In5NP2As2 [R3m], -1.6% biaxial strain in the (0001) plane
functional: HSE06 hybrid DFT
cell volume per atom: 24.1 Å³ per atom

Cu2Sr2SSeF2 [#99]
functional: DFT (PBEsol)
cell volume per atom: 16.9 Å³ per atom

ZnMg4O5 [#166], pressure: 3 GPa
functional: PET-MAD-S 1.6 (machine-learned potential)
cell volume per atom: 9.2 Å³ per atom

BeSrAsH [#156]
functional: r2SCAN meta-GGA
cell volume per atom: 16.4 Å³ per atom

AlCd2AgS4 [#121]
functional: r2SCAN meta-GGA
cell volume per atom: 23.3 Å³ per atom

chalcopyrite zinc silicon arsenide
functional: SevenNet-l3i5 (machine-learned potential)
cell volume per atom: 22.3 Å³ per atom

InAlRaTe4 [#23]
functional: r2SCAN+rVV10
cell volume per atom: 37.7 Å³ per atom

Cd3Au2 [#166]
functional: DFT (PBEsol)
cell volume per atom: 18.7 Å³ per atom

Ag2Br3Cl [#6]
functional: HSE06+D3(BJ)
cell volume per atom: 25.7 Å³ per atom

PdMgSrGe2 [#119]
functional: TM
cell volume per atom: 20.3 Å³ per atom

IrNbTa2 [#40]
functional: HSE06 hybrid DFT
cell volume per atom: 16.9 Å³ per atom

W3TaSi8 [#47]
functional: MACE-MPA-0 (machine-learned potential)
cell volume per atom: 13.7 Å³ per atom

GaAu3La2 [#25]
functional: PET-OMAD-S (machine-learned potential)
remark: doubtful: it relaxed to a cell whose proportions differ from the given one's by over 8%
cell volume per atom: 22.8 Å³ per atom

CN2OS2 [#19]
functional: HSE06+D3(BJ)
cell volume per atom: 17.7 Å³ per atom

Ti3HfC4 [#65]
functional: DFT (PBEsol)
cell volume per atom: 10.5 Å³ per atom

Tl3ClBr2 [#164]
functional: DFT-LDA
cell volume per atom: 32.3 Å³ per atom